First-principles data

SnGeS₂, two-dimensional crystal, uniaxial ΔL/L_0 = -0.75% along the in-plane direction orthogonal to a shortest lattice vector
functional: LDA
CBM depth below vacuum: 4.11 eV

Pt₃Zn₃Sn₂ (P-6m2, No. 187)
functional: r²SCAN
density of electronic states g(E) within roughly 0.2 eV on either side of the Fermi level: 0.320 states/eV per atom

Li₄ZrS₃O (Cmc2₁, No. 36)
functional: PBE
longest O–X distance (X = first-shell neighbor): 2.123 Å

ZrTiTe₄, two-dimensional crystal, strained -0.75% along both in-plane axes
functional: PBEsol
density of electronic states g(E) within roughly 0.2 eV on either side of the Fermi level: 0.438 states/eV per atom
strain energy E_s: 1.164 meV atom⁻¹
average in-plane stress σ_2D (+ tensile, − compressive): -0.394 N/m